Calculated properties

crystal & space group & system & functional & remark & highest-frequency Γ mode without LO–TO splitting [cm^-1] \\
\hline
Be$_2$CdZn$_2$S$_5$ & R3m, #160 & +3% biaxial strain parallel to (11$\bar{2}$0) & r²SCAN & without LO-TO splitting & 601 \\